Co2InSb (P2_1, No. 4) (-0.75% uniaxial strain along [001]) was studied in LDA (remark: doubtful: the average over energy may be far from the value at the Fermi level itself, and can even change the other way), where its N(E) within ~0.2 eV of EF equals 0.630 states/eV per atom.